First-principles data

Calculations on Al$_2$InGaN$_2$As$_2$ (space group Cmm2) with PBE (remark: doubtful: the cell and its end members may not have kept one structure) yield an energy of mixing from In3GaN2As2 and Al3GaN2As2 in the Cmm2 structure of 2.093 meV/atom.